DFT results

| Formula | Space group | System | Method | Result |
|---|---|---|---|---|
| CGeNb2 MAX phase | - | - | hybrid DFT (HSE06) | lowest optical phonon at the zone centre (negative if imaginary) 106.2 cm⁻¹ |
| CoFeTa4 | No. 97 | under +1.5% shear between [110] and [001] | DFT (r2SCAN) | lowest optical phonon at the zone centre (negative if imaginary) 86.77 cm⁻¹ |
| AcAgOSe | No. 129 | under biaxial strain of +1.5% in the (110) plane | DFT (r2SCAN) | lowest optical phonon at the zone centre (negative if imaginary) 36.19 cm⁻¹; mean electronic relative permittivity 6.314; long-wavelength refractive index (mean over directions) 2.513 |
| NiW | No. 51 | - | DFT (PBEsol) | lowest optical phonon at the zone centre (negative if imaginary) 54.38 cm⁻¹ |
| Be2HgS2Se | No. 160 | - | hybrid DFT (HSE06) | lowest optical phonon at the zone centre (negative if imaginary) 45.55 cm⁻¹ |
| In4Se3S | R3m | at 2 GPa | r2SCAN+D3(BJ) | lowest optical phonon at the zone centre (negative if imaginary) 26.10 cm⁻¹ |
| AsGa2N | No. 156 | under biaxial strain of +1.5% in the (11-20) plane | SevenNet-0 (machine-learned potential) | lowest optical phonon at the zone centre (negative if imaginary) 42.32 cm⁻¹ |
| LiBaBi | P4/nmm | - | SevenNet-l3i5 (machine-learned potential) | lowest optical phonon at the zone centre (negative if imaginary) 45.51 cm⁻¹ |
| ordered Hg0.25Zn0.75S | No. 8 | at p = 1.5 GPa | DFT (PBEsol) | lowest optical phonon at the zone centre (negative if imaginary) 29.70 cm⁻¹ |
| AgCl4In | No. 82 | at p = 3 GPa | HISS+SOC | lowest optical phonon at the zone centre (negative if imaginary) 33.33 cm⁻¹ |
| Br4InRb2Tl | No. 10 | - | DFT (PBEsol) | lowest optical phonon at the zone centre (negative if imaginary) 20.42 cm⁻¹; mean electronic relative permittivity 3.654; long-wavelength refractive index (mean over directions) 1.911 |
| SSn6Te5 | No. 164 | under biaxial strain of -1.5% in the (10-10) plane | DFT (r2SCAN) | lowest optical phonon at the zone centre (negative if imaginary) -70.70 cm⁻¹ |
| ordered Sn0.125Si0.875 | No. 121 | at p = 1 GPa | DFT (r2SCAN) | lowest optical phonon at the zone centre (negative if imaginary) 115.7 cm⁻¹; mean lattice thermal conductivity at 300 K 42.95 W/(m K); lattice thermal conductivity across the c axis at 300 K 45.19 W/(m K); lattice thermal conductivity along the c axis at 300 K 38.48 W/(m K); mean lattice thermal conductivity at 300 K with a single isotope of each element 46.95 W/(m K) |
| In3P2Sb | No. 119 | at p = 2 GPa | DFT (r2SCAN) | lowest optical phonon at the zone centre (negative if imaginary) 43.65 cm⁻¹; mean lattice thermal conductivity at 300 K 14.94 W/(m K); lattice thermal conductivity across the c axis at 300 K 17.34 W/(m K); mean lattice thermal conductivity at 300 K with a single isotope of each element 15.01 W/(m K) |
| Cl6CsCu2Rh | No. 148 | at p = 6 GPa | hybrid DFT (HSE06) | lowest optical phonon at the zone centre (negative if imaginary) 42.51 cm⁻¹ |
| CaHf2O6Sr | No. 44 | - | MACE-MPA-0 (machine-learned potential) | lowest optical phonon at the zone centre (negative if imaginary) 47.80 cm⁻¹ |